Simulation summary

1. SrAgSn2 (Cmcm): DFT (r2SCAN) volume per atom 26.9 Å³ per atom
2. InAgFr₂Br₆ (Fm3̄m): r2SCAN+rVV10 volume per atom 33.3 Å³ per atom